First-principles data

| compound | space group | theory | remark | mean electron mass [electron masses] |
|---|---|---|---|---|
| monoclinic CuCdAlS3 | Cm, monoclinic | DFT-LDA | - | 0.15 |
| LiZrIrSi | F-43m | vdW-DF-cx | - | 0.43 |
| monoclinic K2Cd2SSe2 | C2/m, monoclinic | r²SCAN | - | 0.24 |
| tetragonal FrK2TaO4 | I-42m, tetragonal | GGA-PBEsol | - | 0.47 |
| trigonal Al3P2As | P3m1, trigonal | WC | - | 0.32 |
| orthorhombic MgCd3S2Te2 | Amm2, orthorhombic | HLE16 | - | 0.23 |
| rhombohedral InGa3BP5 | R3m, rhombohedral | optPBE-vdW | doubtful: the gap is so narrow that the bands may be inverted | 0.18 |
| trigonal RbAg3Te2 | P-3m1, trigonal | PBEsol+D3(BJ)+SOC | - | 0.58 |